Calculated properties

Crystal; Case; Method; Bader charge on Fe for defect charge state q = +4 [e]; Bader charge on Fe for defect charge state q = +3 [e]; Bader charge on Fe for defect charge state q = +2 [e]; Bader charge on Fe for defect charge state q = +1 [e]; Bader charge on Fe for defect charge state q = 0 [e]
orthorhombic Ta₃N₅; interstitial Fe; DFT (r2SCAN); 1.50; 1.52; 1.27; 0.99; 0.71